Calculated properties

Compound; Space group; Method; Remark; Result
monoclinic SrSb2; P21/m; r2SCAN + spin-orbit coupling; The undoped crystal's own electrons and holes change the coefficient by 10 μV/K or more up to 10¹⁹ per cm³ at 300 K, up to 10²⁰ at 600 K and up to 10²⁰ at 900 K, and the second set's often at heavier doping and lower temperature too. Those values, of which some even have their sign reversed, hang on the gap, and on giving electrons and holes the same relaxation time. r2SCAN usually makes a gap too narrow. HSE06 gives these bands a gap of 0.07 eV; "electrical conductivity per relaxation time σ/τ of the undoped material in its most conductive direction at 300 K 2.2 ×10¹⁸ per Ω m s; electrical conductivity per relaxation time σ/τ of the undoped material in its most conductive direction at 600 K 9.6 ×10¹⁸ per Ω m s; electrical conductivity per relaxation time σ/τ of the undoped material in its most conductive direction at 900 K 21 ×10¹⁸ per Ω m s; intrinsic conductivity per relaxation time σ/τ at 300 K along the second most conductive axis 1.6 ×10¹⁸ per Ω m s; intrinsic conductivity per relaxation time σ/τ at 600 K along the second most conductive axis 8.0 ×10¹⁸ per Ω m s; intrinsic conductivity per relaxation time σ/τ at 900 K along the second most conductive axis 17 ×10¹⁸ per Ω m s"
rhombohedral TlNdSe2; R-3m; HSE06; -; intrinsic σ/τ at 900 K 0.00031 ×10¹⁸ per Ω m s